MgLiSeI (space group R3m) was studied in r2SCAN+rVV10, where its VB1–VB2 splitting equals 0.00 eV.
HfVCr (space group Imma) was studied in r2SCAN, where its D(EF) with spin-orbit interaction equals 1.37 per eV per atom and its E_coh (SOC) equals 4.69 eV per atom.